{"compound": "Zn2STe", "space_group": "Cm", "system": "neutral S vacancy (site 1 of 3), 36-atom cell, from the pure elements", "method": "PET-MAD-S 1.6 (machine-learned potential)", "E_f [eV]": 3.86}
{"compound": "KNaHgTe2", "space_group": "I-4m2", "system": "neutral K vacancy, 25-atom cell, from the pure elements", "method": "DFT-LDA", "remark": "doubtful: it includes the strain energy of another functional's geometry", "E_f [eV]": 2.88}
{"compound": "Zr4ZnGa", "space_group": "I422", "system": "neutral Zr interstitial, 24-atom cell, from the pure elements", "method": "DFT-LDA", "remark": "doubtful: it includes the strain energy of another functional's geometry", "E_f [eV]": 2.58}
{"compound": "hexagonal Sc2PdGa3", "space_group": "P6_3/mmc, #194", "system": "V_Sc×, 36-atom cell, from the pure elements", "method": "r²SCAN", "E_f [eV]": 1.76}
{"compound": "rhombohedral Sc3Pd4Ag", "space_group": "R-3m, #166", "system": "V_Sc× (14-fold site), 32-atom cell, from the pure elements", "method": "MACE-MPA-0 (machine-learned potential)", "E_f [eV]": 2.37}
{"compound": "K2MoO3S", "space_group": "C2/m", "system": "neutral Mo interstitial, 28-atom cell, from the pure elements", "method": "mBEEF", "remark": "doubtful: it includes the strain energy of another functional's geometry", "E_f [eV]": 4.06}
{"compound": "tetragonal ZrTaNb2", "space_group": "P4/mmm, #123", "system": "Zr_Ta×, 32-atom cell, from the pure elements", "method": "r²SCAN", "E_f [eV]": 0.32}
{"compound": "La2Rh3AuSb4", "space_group": "P-4m2", "system": "neutral Au-on-Sb antisite (site 3 of 3), 30-atom cell, from the pure elements", "method": "r²SCAN", "E_f [eV]": 1.56}
{"compound": "tetragonal Mg2FeO4", "space_group": "I4_1/amd, #141", "system": "N_i×, 28-atom cell, from the pure elements", "method": "optB86b-vdW", "remark": "doubtful: it includes the strain energy of another functional's geometry", "E_f [eV]": 2.68}
{"compound": "tetragonal Y8S7", "space_group": "I4/mmm, #139", "system": "V_S× (site 3 of 3), 30-atom cell, S-rich", "method": "SevenNet-l3i5 (machine-learned potential)", "E_f [eV]": 4.17}
{"compound": "tetragonal ScZrTiAl", "space_group": "P4/nmm, #129", "system": "Zr_Al×, 32-atom cell, from the pure elements", "method": "r²SCAN", "E_f [eV]": 1.72}
{"compound": "Ti7Nb3Ga3Sb3", "space_group": "P-62m", "system": "neutral Ti vacancy (15-fold site), 32-atom cell, from the pure elements", "method": "GGA-PBEsol", "E_f [eV]": 1.77}
{"compound": "Ba3Ge4", "space_group": "Cmmm", "system": "neutral Ge vacancy (site 1 of 4), 28-atom cell, Ba-rich", "method": "AM05", "remark": "doubtful: it includes the strain energy of another functional's geometry", "E_f [eV]": 0.17}
{"compound": "tetragonal Mo3Si4", "space_group": "I4/mmm, #139", "system": "V_Mo× (14-fold site), 35-atom cell, Si-rich", "method": "GGA-PBEsol", "E_f [eV]": 2.15}
{"compound": "trigonal LaPtSn", "space_group": "P31m, #157", "system": "V_La×, 27-atom cell, from the pure elements", "method": "GGA-PBEsol", "E_f [eV]": 3.44}
{"compound": "orthorhombic Ni3CuAl4", "space_group": "Pmmm, #47", "system": "V_Al× (next to 4 Cu and 4 Ni), 32-atom cell, from the pure elements", "method": "r²SCAN", "E_f [eV]": 1.90}
{"compound": "tetragonal BaZnIn3", "space_group": "I4mm, #107", "system": "B_i×, 25-atom cell, from the pure elements", "method": "GGA-PBEsol", "E_f [eV]": 2.73}
{"compound": "tetragonal CeRu2P2", "space_group": "I4/mmm, #139", "system": "V_Ru×, 25-atom cell, from the pure elements", "method": "DFT-LDA", "remark": "doubtful: it includes the strain energy of another functional's geometry", "E_f [eV]": 1.60}
{"compound": "monoclinic SnSi2Ge3", "space_group": "Cc, #9", "system": "V_Sn×, 36-atom cell, from the pure elements", "method": "PET-OMAD-S (machine-learned potential)", "E_f [eV]": 2.34}
{"compound": "Ti5Hf2C2N5", "space_group": "P-1", "system": "neutral N vacancy (next to 3 Hf and 3 Ti), 28-atom cell, from the pure elements", "method": "HSE", "remark": "doubtful: it includes the strain energy of another functional's geometry", "E_f [eV]": 2.95}
{"compound": "cubic ordered Ba0.75Sr0.25Au", "space_group": "Im-3m, #229", "system": "N_i×, 32-atom cell, from the pure elements", "method": "r²SCAN", "E_f [eV]": 0.19}
{"compound": "orthorhombic SrLaAgS2Te", "space_group": "Cmcm, #63", "system": "Te_i×, 36-atom cell, from the pure elements", "method": "r2SCAN+rVV10", "E_f [eV]": 1.09}
{"compound": "NbW2MoCo8", "space_group": "P3m1", "system": "neutral Mo-on-W antisite (next to 12 Co, 1 Mo and 3 W), 36-atom cell, from the pure elements", "method": "rev-vdW-DF2", "remark": "doubtful: it includes the strain energy of another functional's geometry", "E_f [eV]": 0.03}
{"compound": "hexagonal Sc4SnC2Se", "space_group": "P-6m2, #187", "system": "V_Sc× (site 1 of 2), 32-atom cell, from the pure elements", "method": "r²SCAN", "E_f [eV]": 6.44}
{"compound": "hexagonal BaMg6Ga4", "space_group": "P-6m2, #187", "system": "V_Ga× (9-fold site), 33-atom cell, from the pure elements", "method": "HSE", "remark": "doubtful: it includes the strain energy of another functional's geometry", "E_f [eV]": 1.47}
{"compound": "tetragonal Rb5CoTeO2", "space_group": "P4/mmm, #123", "system": "V_Rb× (13-fold site), 36-atom cell, from the pure elements", "method": "r2SCAN+rVV10", "E_f [eV]": 1.34}
{"compound": "orthorhombic Sr2SnO4", "space_group": "Pbam, #55", "system": "Sr_i×, 28-atom cell, from the pure elements", "method": "r²SCAN", "remark": "doubtful", "E_f [eV]": 3.51}
{"compound": "rhombohedral La8As5S3", "space_group": "R-3m, #166", "system": "V_As× (site 2 of 3), 32-atom cell, from the pure elements", "method": "GGA-PBEsol", "E_f [eV]": 3.70}
{"compound": "hexagonal ordered Hf0.5Zr0.5Pd2In", "space_group": "P-6m2, #187", "system": "V_Zr×, 32-atom cell, from the pure elements", "method": "rMS-RPBEl", "remark": "doubtful: it includes the strain energy of another functional's geometry", "E_f [eV]": 3.44}
{"compound": "monoclinic Ti4MoAl3", "space_group": "Cm, #8", "system": "Mo_Al× (next to 4 Al, 2 Mo and 6 Ti), 32-atom cell, from the pure elements", "method": "GGA-PBEsol", "E_f [eV]": 0.87}
{"compound": "TaIrRh", "space_group": "P63/mmc", "system": "neutral Ir vacancy, 36-atom cell, from the pure elements", "method": "N12", "remark": "doubtful: it includes the strain energy of another functional's geometry", "E_f [eV]": 3.04}
{"compound": "tetragonal Y2Cu7Al", "space_group": "P-4m2, #115", "system": "Cu_Al×, 40-atom cell, from the pure elements", "method": "GGA-PBEsol", "E_f [eV]": 0.90}